When CCrNTi₃ (space group Amm2, no. 38) (120° spiral spin structure) is calculated with r²SCAN (remark: doubtful), the volume is 11.9 Å³ per atom.

When CaCl₄Sn (space group C2/m, no. 12) is calculated with HSE06+BSE, the refractive index at 589 nm with excitons is 2.206.